Simulation summary

Task: estimate the RPBE result for the Σ3 (111)[1-10] symmetric tilt grain boundary in bcc W (30-site bicrystal, 4.5 Å wide at its narrowest, GBs every 14 Å, 520 eV basis cutoff, strained along the GB normal at 0 K with lateral lattice constants fixed, ε = 0 at the pristine bicrystal length, positive = tensile).
Answer: normal stress σ at a strain of 18% 38.9 GPa, normal stress σ at a strain of 21% 41.2 GPa, normal stress σ at a strain of 22.5% 41.9 GPa and normal stress σ at a strain of 23.25% 42.2 GPa